Computed values

formula  symmetry  system  functional  remark  surface formation energy [J/m^2]
SrCa2Cu9  C2/m  (100) surface, 12.6 Å film  HSE06 hybrid DFT  doubtful: it includes the strain energy of another functional's geometry  0.80
LaAgSeTe  R-3m  (11-20) surface, 4.7 Å film  DFT (PBEsol)  -  0.39
(10-10)-oriented YRhIn surface  P-62m  6.4 Å film  r2SCAN meta-GGA  -  1.36
(010)-oriented La3GaSi surface  P21/m  9.7 Å film  DFT (PBEsol)  -  0.98
Ti5Ru4Rh  P4/mmm  (101) surface, 12.0 Å film  HSE06 hybrid DFT  doubtful: it includes the strain energy of another functional's geometry  3.00
(10-10)-oriented MgRuAs surface  P-62m  17.3 Å film  DFT-LDA  doubtful: it includes the strain energy of another functional's geometry  1.61
(11-20)-oriented Ba2In6Sn surface  P-3m1  13.5 Å film  HSE06 hybrid DFT  doubtful: it includes the strain energy of another functional's geometry  0.49
(101)-oriented Y5Ag surface  P4/mmm  13.6 Å film  r2SCAN meta-GGA  -  1.15
(100)-oriented FeCo4 surface  I4/m  9.4 Å film  DFT (PBEsol)  -  2.83
Zr2Pt3Si4  Cmce  (110) surface, 10.1 Å film  DFT-LDA  doubtful: it includes the strain energy of another functional's geometry  1.86
(100)-oriented ordered Hg0.5Zn0.5Te surface  Pna21  11.5 Å film  HSE06 hybrid DFT  -  0.16
(010)-oriented ordered In0.4Al0.6P0.8Sb0.2 surface  Cm  4.1 Å film  HISS  doubtful: it includes the strain energy of another functional's geometry  0.63
(010)-oriented KNaZnO2 surface  C2/c  9.6 Å film  HSE06 hybrid DFT  -  0.68
(110)-oriented Co3Al surface  Fm-3m  5.9 Å film  WC  doubtful: it includes the strain energy of another functional's geometry  2.77
(001)-oriented CaIrGa4 surface  Pmma  20.7 Å film  r2SCAN+SOC  doubtful: it includes the strain energy of another functional's geometry  1.06
(110)-oriented Nb2VW surface  Fm-3m  4.5 Å film  DFT (PBEsol)  -  2.68